compound  system  functional  remark  result
phosphorus replacing silicon at the interface between TiN(111) and Si(111)  1.95×10¹⁴ cm⁻²  r²SCAN  an idealized interface; this method failed its lab check  electron barrier change due to interface doping, Φ$_{Bn}$(doped) − Φ$_{Bn}$(clean) -0.05 eV
crystalline Nb3AlN4 on amorphous ZrO2 with 7 O/nm² between them  -  r²SCAN  a learned potential made the glass  electrode work function (WF) after interface cleavage 6.026 eV